* manganese aluminum (space group P4/mmm), at 15 GPa: BEEF-vdW magnetic moment per atom 0.91 μB/atom
* Co4Al3Ge (space group P4/mmm): AM05 magnetic moment per atom 0.14 μB/atom